Computed values

Within HISS, a single oxygen vacancy with 2 extra H near the amorphous SiO2/amorphous InGaZnO4 heterointerface (model 2) (in the amorphous InGaZnO4, 0.5 Å away from interface 1) (remark: one site in one model; includes a wider rearrangement of the stack; a lower structure may be missing; not checked against measurements) is found to have a binding energy (positive if bound) relative to 2 free H atoms (charge +2 before and after) of 5.68 eV.

Within HSE, missing O atom with 2 H atoms added, near the boundary of amorphous Al2O3 on amorphous InGa3Zn2O8 (in the amorphous InGa3Zn2O8, 0.8 Å away from interface 2) (remark: one site in one model; a lower structure may be missing; the passivant doesn't stay bonded at the defect; not checked against measurements) is found to have a binding energy (positive if bound) relative to 2 free H atoms (Fermi level at the VBM of amorphous InGa3Zn2O8) of 10.90 eV, a binding energy (positive if bound) relative to 2 free H atoms (Fermi level at mid-gap of amorphous InGa3Zn2O8) of 8.04 eV and a binding energy (positive if bound) relative to 2 free H atoms (Fermi level at the CBM of amorphous InGa3Zn2O8) of 5.18 eV.